Calculated properties

clean m-HfO2(001), surface Hf atom (bonded to 4 O and 2 H; 0.9 Å below the adsorbate-free surface's top heavy atom) beside reacted SiH3(NiPr2) (split into C6H16NSi (on Hf and O) and H (on Hf)), coverage 0.95 per nm² | HSE06 ΔSCF on r²SCAN+rVV10 geometries (remark: its lab check passed, but had no case like this; the surface is metastable, as it has a lower form; other products may be lower; less sure for a transition metal in a compound) | ΔEB(Hf 4f7/2) relative to the substrate line -0.13 eV